- fully OH-passivated Si(111) (one group on each first-layer atom), band of the O-H stretch of OH bonded to Si (5 modes per cell) at the reacting site before the step O-H* + SiMe3(NMe2) → O-SiMe3* + HNMe2, supercell cross-section 1.2 nm²: rev-vdW-DF2 (remark: not checked against measurements; an idealized termination) infrared intensity I⊥ (per cell, field perpendicular to the surface plane) 68 km/mol
- (101)-oriented alpha-cristobalite SiO₂ with 4.9 Q3 Si-OH surface sites per nm², band of the rock of CH3 bonded to C (mixed with the O-C stretch of CH2 bonded to C and O; C-C stretch of CH3 bonded to C; the 2nd highest in wavenumber of 3 such; one mode per cell) at the reacting site after the step O-H* + Hf(OEt)4 → O-Hf(OEt)3* + EtOH, supercell cross-section 1.6 nm²: r2SCAN+rVV10 (remark: not checked against measurements; the product may have lower forms) infrared intensity I⊥ (per cell, field perpendicular to the surface plane) 14 km/mol
- amine-functionalized monoclinic HfO₂(001) (3.8 bridging NH₂ per nm², 3.8 bridging OH per nm²), band of the bend of OH bonded to two Hf (the 3rd highest in wavenumber of 3 such; 2 modes per cell) at the reacting site after the step N-H* + HfCl4 → N-HfCl3* + HCl, supercell cross-section 1.1 nm²: DFT-PBEsol (remark: not checked against measurements; the product may have lower forms; rough, from few k-points) total in-plane IR intensity per cell (both components added) 260 km/mol